Calculated properties

| Crystal | Case | Theory | Remark | Gallium-71 quadrupolar coupling C_Q [MHz] | Electric field gradient asymmetry parameter |
|---|---|---|---|---|---|
| amorphous InGaZnO4 | Ga atom (bonded to 4 O; 2.71 Å from the defect) at interstitial H (charge -1; as a hydroxyl; nearest metals Ga at 2.5 Å, Ga at 2.7 Å, In at 2.8 Å, Ga at 3.2 Å and Zn at 3.2 Å) | r²SCAN | such values missed their lab check; a learned potential made the glass; it may ionize in a larger cell; metals trap two of the electrons, and in HSE06 such forms are almost never as stable as charge +1; includes a lasting rearrangement of the glass | 12.6 | 0.68 |